Simulation summary

P42/nmc ZrO2(001) on I-42m Cu2ZnGeS4(001) by r2SCAN+rVV10 with HSE06 band edges -> valence band step from Cu2ZnGeS4 to ZrO2 -3.36 eV, conduction band step from Cu2ZnGeS4 to ZrO2 0.676 eV
cubic BAs(100) on orthorhombic CaBr2(100) by r2SCAN+rVV10 -> separation work 0.855 J/m^2, shortest film–substrate distance 2.09 angstrom, interface dipole -0.284 eV
tetragonal ZnP2(001)/orthorhombic NaAlF4(010) interface by r2SCAN+rVV10 with HSE06 band edges -> valence band step from NaAlF4 to ZnP2 5.07 eV, conduction band step from NaAlF4 to ZnP2 -2.10 eV
orthorhombic CsCuO(110) on orthorhombic BiVO4(001) by r2SCAN+rVV10 -> separation work 0.455 J/m^2, shortest film–substrate distance 3.12 angstrom, interface dipole -2.86 eV
Fm-3m Al(111) on R-3 Te4O9(0001) by r2SCAN+rVV10 with HSE06 band edges (remark: this method failed a lab check: a barrier's change between two metals on one substrate) -> ΦBn 0.117 eV, ΦBp 3.50 eV
Pm-3m NbIr3(110) on Cmcm ZrGe2(010), fit 2 by r2SCAN+rVV10 -> separation work 5.13 J/m^2, shortest film–substrate distance 2.50 angstrom, work function difference (NbIr3 minus ZrGe2) 0.879 eV
L10 NbIr(110) on cubic AlP(110) by r2SCAN+rVV10 -> shortest film–substrate distance 2.40 angstrom, interface dipole -0.0195 eV
cubic MgTe2(110)/tetragonal CuInSe2(110) interface by r2SCAN+rVV10 with HSE06 band edges -> valence band step from CuInSe2 to MgTe2 0.0493 eV, conduction band step from CuInSe2 to MgTe2 1.05 eV
C2/c Bi2Se3O10(100) on Ibam Ba2ZnSb2(011) by r2SCAN+rVV10 with HSE06 band edges -> valence band step from Ba2ZnSb2 to Bi2Se3O10 -3.58 eV, conduction band step from Ba2ZnSb2 to Bi2Se3O10 0.500 eV
hexagonal Cr2AlC(0001) on hexagonal Zr(0001) by r2SCAN+rVV10 -> separation work 4.68 J/m^2, shortest film–substrate distance 2.58 angstrom, work function difference (Cr2AlC minus Zr) 0.358 eV
Fm-3m Al(111) on Fm-3m Mg2Sn(111) by r2SCAN+rVV10 -> shortest film–substrate distance 2.82 angstrom, interface dipole 0.802 eV
antifluorite Rh2P(100) on top of tetragonal BaTiO3(100) by r2SCAN+rVV10 with HSE06 band edges (remark: this method failed a lab check: a barrier's change between two metals on one substrate) -> ΦBn 0.816 eV, ΦBp 2.47 eV